Calculated properties

* non-crystalline InGaZnO4 formed by cooling at 3 kelvin per picosecond, O atom (bonded to 1 In, 1 Ga and 1 Zn; 2.99 Å from the defect) at an O vacancy (charge 0; the missing O was bonded to 2 In, 1 Ga and 1 Zn; nearest metals Ga at 1.5 Å, Zn at 1.8 Å, In at 2.0 Å, In at 2.5 Å and Zn at 3.3 Å): LAK on r2SCAN geometries (remark: such values missed their lab check; a learned potential made the glass) ¹⁷O quadrupole coupling C_Q (eQV_zz/h) 5.47 MHz